Computed values

Fe3Co3Pd2 [Fmmm, #69] / SevenNet-l3i5 (machine-learned potential) / average volume per atom: 12.4 Å^3/atom